First-principles data

| compound | case | functional | remark | result |
|---|---|---|---|---|
| interstitial O in amorphous InGaZnO4 of low density (5.24 g/cm³) | at a site where it rests at charge 0 as a peroxide ion, with O bonded to Zn at 2.11 Å, In at 2.21 Å, and O bonded to Ga at 1.90 Å, In at 2.25 Å | HSE06 | a learned potential made the glass; not checked against measurements, and a related check on crystals missed; a single hole may be bound too weakly; one site in one model | correlation energy U -0.40 eV |
| substitutional Si at the C site near the interface between SiO2 and the polar faces of 4H-SiC | 3.0 Å into the 4H-SiC from interface 2, the C face, (000-1), of 4H-SiC against SiO2, at a site bonded to 4 Si | r2SCAN | one site in one model; includes a wider rearrangement of the stack; the same calculation in HSE06 missed its lab check | disproportionation energy U_eff for 2 D^q → D^(q+1) + D^(q−1), q = +1 0.69 eV |